At the r2SCAN meta-GGA level, AlMoZr (Amm2) shows a volume per atom of 17.9 Å3/atom. According to r2SCAN meta-GGA, W4VTa (P4/mmm) has a V–W nearest-neighbor distance of 2.70 Å, a shortest W–W bond length of 2.72 Å and a Ta–W nearest-neighbor distance of 2.78 Å. At the r2SCAN meta-GGA level, Sr2PtZn3Al4 (P-4m2) shows an average Bader charge of Sr of 1.35 e, an average Bader charge of Pt of -2.48 e, an average Bader charge of Zn of -1.16 e and an average Bader charge of Al of 0.81 e. According to r²SCAN+rVV10, C2H2Cu3I2N3 (P2/c) has a H 1s orbital occupancy per atom of 0.6, an occupied H 1s band center relative to the valence band maximum of -7.75 eV, an I 5p orbital occupancy per atom of 5.4 and an occupied I 5p band center relative to the valence band maximum of -3.41 eV. At the r²SCAN+rVV10 level, URbI4 (C2/m) shows an effective hole mass for density of states calculations of 9.3 m₀, a valence band effective density of states Nv at 300 K of 7.1e+20 per cm³ and a splitting between the top valence band and the next same-spin band of 0.00 eV. According to r²SCAN+U, V6AgO15 (P-1) has a magnetization M of 0.05 μ_B/atom. According to r²SCAN+rVV10, Bi2YCs3 (Ibam) has a Vzz(Y) of -4.28 ×10²¹ V/m², an asymmetry parameter η of the Y EFG tensor of 0.20, a Vzz(Bi) of 16.0 ×10²¹ V/m², an asymmetry parameter η of the Bi EFG tensor of 0.29, a magnitude of e²qQ/h at the Bi site of 163 MHz and a highest Bi NQR frequency of 27.0 MHz. At the r2SCAN meta-GGA level, Al3AgLa3Si2 (P-62m) shows a bare Drude plasma energy of 2.66 eV, a lowest unscreened intraband plasma energy over electric-field directions of 2.01 eV, a ħω of the lowest plasmon of 13.39 eV, a solar absorptance of an opaque sample of 42 %, a VLT (10 nm film) of 17 % and a width of the hyperbolic region of 0.00 eV.